First-principles data

When the gas-phase dissociation MnO → Mn + O is calculated with B2GP-PLYP-D3(BJ)//ωB97X-D3(BJ) (remark: not checked against measurements), the bond dissociation energy at 0 K is 3.22 eV. We ran r²SCAN+rVV10 on wurtzite Al0.67Sc0.33N with La on 8.33% of the cation sites ((0001) film at -2% biaxial strain, one quasi-random Al28Sc16La4N48 cell) and found that its density is 3.894 g/cm³, its effective polar phonon frequency (perpendicular to c) is 547 cm-1 and its effective polar phonon frequency (along c) is 464 cm-1. We ran ωB97M-V//PBE0-D3(BJ) on the gas-phase reaction TiCp2(OiPr)2 → TiCp2(OiPr) + OiPr (remark: not checked against measurements) and found that its bond dissociation enthalpy at 298 K is 263.4 kJ/mol, its Gibbs energy of reaction at 298 K and 1 bar is 200 kJ/mol, its Gibbs energy of reaction at 500 K and 1 bar is 156 kJ/mol and its Gibbs energy of reaction at 700 K and 1 bar is 113 kJ/mol. When the gas-phase reaction SnH3(NHtBu) → SnH3 + NHtBu is calculated with r²SCAN-D4//PBE0-D3(BJ) (remark: not checked against measurements), the bond dissociation enthalpy at 298 K is 257.4 kJ/mol. We ran a collision-limit estimate on r²SCAN-D4//PBE0-D3(BJ) on the gas-phase reaction Nb(SiMe3)Cl4 → NbCl4 + SiMe3 (remark: not checked against measurements) and found that its log10 of an upper bound on the high-pressure rate constant in s⁻¹ (200 °C) is 2.6, its log10 of an upper bound on the high-pressure rate constant in s⁻¹ (300 °C) is 5.4 and its log10 of an upper bound on the high-pressure rate constant in s⁻¹ (400 °C) is 7.4. We ran CCSD(T)//ωB97X-D3(BJ) on the gas-phase dissociative ionization e⁻ + ZrEtCl → ZrEt⁺ (rearranged) + Cl + 2 e⁻ (remark: not checked against measurements; a ground state's spin is unsure) and found that its thermochemical threshold energy at 0 K is 11.14 eV. When the Σ73 (11 5 0)[001] symmetric tilt grain boundary in bcc W is calculated with r²SCAN + Landauer transport (remark: this method missed its lab check; may not be converged), the specific resistance is 1.32 fΩ m², the mean electron reflection probability is 53.0 % and the Landauer conductance per area is 0.4026 ×10¹⁵ S/m². We ran harmonic transition-state theory on optB88-vdW//rev-vdW-DF2 on the reaction NH* + O* → OH* + N* on Mo/Si-terminated tetragonal MoSi2(110) (remark: the same calculation in rev-vdW-DF2 missed its lab check on barriers) and found that its log10 of the forward rate constant in s⁻¹ (200 °C, per site at unit coverages) is 0.7, its log10 of the forward rate constant in s⁻¹ (300 °C, per site at unit coverages) is 2.8, its log10 of the forward rate constant in s⁻¹ (400 °C, per site at unit coverages) is 4.2 and its log10 of the backward rate constant in s⁻¹ (300 °C, per site at unit coverages) is 7.5.